Computed values

compound  symmetry  system  functional  substitutional energy [eV]
Nb$_{5}$BSi$_{3}$  No. 193  Ga$_{B}$, 1 in 4  r2SCAN meta-GGA  2.04